DFT results

We ran r2SCAN + harmonic transition-state theory on an O vacancy near the interface of HfO2/SiO2 on Si(001) (1.1 Å into the amorphous HfO2 from interface 2, the first interface of SiO2 with HfO2, total charge +1, reaction: H in the O vacancy → the vacancy + H on a nearby anion) (remark: one path at one site in one model; the products have a lower arrangement; only H's modes are counted, with one too many at the saddle; no tunnelling; not checked against measurements) and found that its reverse-rate isotope ratio, H over D, at T = 125 °C is 1.8 and its reverse-rate isotope ratio, H over D, at T = 400 °C is 1.4.